Crystal, Symmetry, Case, Theory, Shortest interatomic distance to Na at the core in charge state -1 [Å], "Loewdin partial charge of the sodium atom at the dislocation core, for overall defect charge -1 [e]", Separation between the most favourable binding site and the centre of the dislocation core in charge state -1 [Å], "Voronoi excess volume, before segregation, of its most favourable core site at charge -1 [%]"
hexagonal SiC, "P6₃mc, hexagonal", "interstitial Na atom at an edge-type threading dislocation (a-type), 4H, Burgers vector b = 1/3⟨11-20⟩, dislocation line ∥ [0001], (11̄00) glide plane, most stable core found, one defect every 10.1 Å along the dislocation", r²SCAN, 2.25, 0.72, 0.9, 21.5